Computed values

r2SCAN run on tetragonal Cs2Ni2O3 (I4/mmm, No. 139) finished: magnetic moment per atom = 0.0 μ_B/atom